DFT results

With r2SCAN+rVV10, we obtain for triclinic C₃₂H₂₂Cd₂N₆O₁₄ (space group P1̄) an E_exfol of 17.2 meV/Å², a per-atom exfoliation energy of 19 meV/atom, a single-layer ionisation potential of 7.11 eV and a monolayer electron affinity χ of 4.22 eV.
With r2SCAN+rVV10, we obtain for trigonal palladium(IV) oxide (space group P3̄m1) an E_exfol of 26.6 meV/Å², a per-atom exfoliation energy of 71 meV/atom, a single-layer ionisation potential of 7.93 eV and a monolayer electron affinity χ of 6.15 eV.
Calculations on monoclinic thorium tritelluride (space group P2₁/m) with r2SCAN+rVV10 yield an E_exfol of 18.3 meV/Å², a per-atom exfoliation energy of 63 meV/atom and a single-layer ionisation potential of 5.84 eV.
With r2SCAN+rVV10, we obtain for tetragonal C₁₄H₆CoKN₂O₈ (space group I4₁/a) an E_exfol of 30.8 meV/Å², a per-atom exfoliation energy of 45 meV/atom, a single-layer ionisation potential of 4.74 eV and a monolayer electron affinity χ of 2.07 eV.
With r2SCAN+rVV10, we obtain for rhombohedral Bi2 S4 Sn1 (space group R3̄m) an E_exfol of 17.6 meV/Å², a per-atom exfoliation energy of 35 meV/atom and a single-layer ionisation potential of 6.14 eV.
Calculations on monoclinic Cu2 Se5 Te2 (space group C2/m) with r2SCAN+rVV10 yield an E_exfol of 21.9 meV/Å², a per-atom exfoliation energy of 63 meV/atom, an exfoliation energy E_exf referenced to a more stable stacking sequence of 23.9 meV/Å², a N(EF) of the monolayer of 0.09 per eV per atom and a monolayer band overlap of 0.04 eV.
Calculations on orthorhombic plumbous oxide (space group Pbcm) with r2SCAN+rVV10 yield an E_exfol of 22.4 meV/Å², a per-atom exfoliation energy of 73 meV/atom and a single-layer ionisation potential of 5.07 eV.
Calculations on trigonal Al2 Mg2 Se3 Te2 (space group P3̄m1) with r2SCAN+rVV10 yield an E_exfol of 14.8 meV/Å², a per-atom exfoliation energy of 23 meV/atom and a single-layer ionisation potential of 5.37 eV.
Calculations on orthorhombic Ag1 F5 Te1 (space group Pnma) with r2SCAN+rVV10 yield an E_exfol of 25.7 meV/Å², a per-atom exfoliation energy of 45 meV/atom, a single-layer ionisation potential of 6.99 eV and a monolayer electron affinity χ of 3.11 eV.
With r2SCAN+rVV10, we obtain for monoclinic Pt1 Ta2 Te6 (space group C2/m) an E_exfol of 22.7 meV/Å², a per-atom exfoliation energy of 92 meV/atom, a N(EF) of the monolayer of 0.20 per eV per atom, a monolayer band overlap of 0.63 eV and a work function of the layer of 4.75 eV.
Calculations on rhombohedral magnesium selenide (space group R3̄m) with r2SCAN+rVV10 yield an E_exfol of 7.3 meV/Å², a per-atom exfoliation energy of 30 meV/atom, an exfoliation energy E_exf referenced to a more stable stacking sequence of 18.0 meV/Å² and a single-layer ionisation potential of 6.58 eV.
With r2SCAN+rVV10, we obtain for triclinic P1 S1 Se3 Y1 (space group P1̄) an E_exfol of 15.4 meV/Å², a per-atom exfoliation energy of 57 meV/atom, a single-layer ionisation potential of 6.39 eV and a monolayer electron affinity χ of 4.33 eV.
With r2SCAN+rVV10, we obtain for rhombohedral Ba1 Ni1 Rh1 Sr1 (space group R3m) an E_exfol of 37.3 meV/Å², a per-atom exfoliation energy of 144 meV/atom, a N(EF) of the monolayer of 0.51 per eV per atom, a vacuum level shift ΔE_vac across the layer of 0.18 eV and an out-of-plane distance between a layer's outermost nuclei of 3.92 angstrom.
With r2SCAN+rVV10, we obtain for rhombohedral boron monoselenide (space group R3̄m) an E_exfol of 17.7 meV/Å², a per-atom exfoliation energy of 41 meV/atom, a single-layer ionisation potential of 5.91 eV and a monolayer electron affinity χ of 2.66 eV.
With r2SCAN+rVV10, we obtain for monoclinic P2 S8 Te1 (space group C2/m) an E_exfol of 9.2 meV/Å², a per-atom exfoliation energy of 45 meV/atom, an exfoliation energy E_exf referenced to a more stable stacking sequence of 11.9 meV/Å² and a single-layer ionisation potential of 6.02 eV.
With r2SCAN+rVV10, we obtain for SbBO3 (space group P-1) an E_exfol of 22.2 meV/Å², a per-atom exfoliation energy of 49 meV/atom and a single-layer ionisation potential of 6.11 eV.
With r2SCAN+rVV10, we obtain for monoclinic Au2 F8 Li1 (space group C2/m) an E_exfol of 30.8 meV/Å², a per-atom exfoliation energy of 80 meV/atom, a single-layer ionisation potential of 8.55 eV and a monolayer electron affinity χ of 8.33 eV.
With r2SCAN+rVV10, we obtain for trigonal Ac1 I1 Zn1 (space group P3̄m1) an E_exfol of 12.4 meV/Å², a per-atom exfoliation energy of 37 meV/atom and a single-layer ionisation potential of 4.19 eV.
Calculations on orthorhombic Ru1 Se4 Ta1 (space group Pmn2₁) with r2SCAN+rVV10 yield an E_exfol of 22.2 meV/Å², a per-atom exfoliation energy of 76 meV/atom, a N(EF) of the monolayer of 0.22 per eV per atom, a monolayer band overlap of 0.10 eV and a work function of the layer of 5.36 eV.
With r2SCAN+rVV10, we obtain for monoclinic Hf1 S6 Zr2 (space group C2/m) an E_exfol of 18.0 meV/Å², a per-atom exfoliation energy of 69 meV/atom and a single-layer ionisation potential of 6.76 eV.
Calculations on rhombohedral Ca1 Cl8 Sn3 (space group R3̄m) with r2SCAN+rVV10 yield an E_exfol of 11.3 meV/Å², a per-atom exfoliation energy of 60 meV/atom and a single-layer ionisation potential of 6.90 eV.
Calculations on monoclinic C₃H₅AgOS₂ (space group P2₁/c) with r2SCAN+rVV10 yield an E_exfol of 11.7 meV/Å², a per-atom exfoliation energy of 12 meV/atom, a single-layer ionisation potential of 3.96 eV and a monolayer electron affinity χ of 1.99 eV.
With r2SCAN+rVV10, we obtain for monoclinic CaHAsO₄·2H₂O (space group Cc) an E_exfol of 40.2 meV/Å², a per-atom exfoliation energy of 51 meV/atom, an exfoliation energy without layer relaxation of 62.1 meV/Å² and a single-layer ionisation potential of 6.78 eV.
With r2SCAN+rVV10, we obtain for monoclinic Al2 H4 O9 Si2 (space group Cc) an E_exfol of 34.2 meV/Å², a per-atom exfoliation energy of 46 meV/atom, an exfoliation energy without layer relaxation of 48.2 meV/Å² and a vacuum level shift ΔE_vac across the layer of 2.99 eV.